Calculated properties

MnFe2GeN (I4/mcm) by r²SCAN => bulk modulus B 129 GPa
Sr$_{2}$BeAl (R3m) by LDA => bulk modulus B 21 GPa
Cu2Be5SiO8 (P2/m) by r²SCAN+U => bulk modulus B 212 GPa
ReSi2 (I4/mmm) by PBEsol => bulk modulus B 239 GPa
CdZn2Ge3As2P4 (Fdd2) by r²SCAN => bulk modulus B 75 GPa
Cs$_{5}$As$_{6}$F (P-6m2) by r²SCAN+rVV10 => bulk modulus B 15 GPa
Ta$_{2}$Nb$_{2}$V$_{7}$Ge (P-3m1) by PBEsol => bulk modulus B 204 GPa
TbThSe$_{2}$ (R-3m) by PBEsol => bulk modulus B 99 GPa
Ag$_{2}$SiTe$_{3}$ (Cc) by r²SCAN+rVV10 => bulk modulus B 34 GPa
NiS (Pm-3m) by r²SCAN => bulk modulus B 103 GPa; vs measured: NiS (NiAs type, P63/mmc): bulk modulus = 156 GPa (isothermal, powder XRD)
TiNbRu2 (Cmmm) by r²SCAN => bulk modulus B 240 GPa
ReTeSe (F-43m) by r²SCAN+rVV10 => bulk modulus B 86 GPa
Pd$_{7}$Zn$_{3}$ (P4/mmm) by LDA => bulk modulus B 203 GPa
Hg$_{2}$SiSe$_{4}$ (I-42m) by r²SCAN+rVV10 => bulk modulus B 34 GPa
Hf$_{2}$As$_{3}$Se (P4mm) by r²SCAN+rVV10 => bulk modulus B 124 GPa
Mg$_{4}$NiGe (Cmce) by r²SCAN => bulk modulus B 61 GPa
Al$_{2}$GeAs (P-4m2) by r²SCAN => bulk modulus B 65 GPa
Rb$_{3}$P$_{6}$N$_{11}$ (P4$_{1}$32) by PBEsol => bulk modulus B 63 GPa
Ba$_{2}$MgAsP (Cmc2$_{1}$) by r²SCAN+rVV10 => bulk modulus B 40 GPa
MgZnSe$_{4}$ (P2$_{1}$/c) by r²SCAN+rVV10 => bulk modulus B 63 GPa
Li$_{2}$AlNbO$_{4}$ (P6$_{3}$/mmc) by r²SCAN => bulk modulus B 161 GPa
ZrNb$_{2}$WO$_{4}$(AsO$_{4}$)$_{4}$ (P4) by r²SCAN => bulk modulus B 62 GPa
MgCoCr$_{4}$O$_{8}$ (F-43m) by r²SCAN+U => bulk modulus B 192 GPa
Sr3Si4As (R-3m) by r²SCAN+rVV10 => bulk modulus B 54 GPa